DFT results

We ran HSE06 on Cl on O's site next to interstitial F in monoclinic ZrO2 (P21/c) (charge -1, spin 1/2, on the O site with 3 Zr at a mean 2.09 Å, about C1 symmetry, nucleus: Zr with 6 O at 2.12 to 2.30 Å and 1 Cl at 2.48 Å, with the most spin) and found that its net spin within the atom's Voronoi cell is 0.442 electrons, its atomic s spin population ρ$_{s}$ (PAW sphere) is 0.035 electrons, its p-projected spin magnetization within the atom's PAW sphere is -0.001 electrons and its d-projected spin magnetization within the atom's PAW sphere is 0.329 electrons.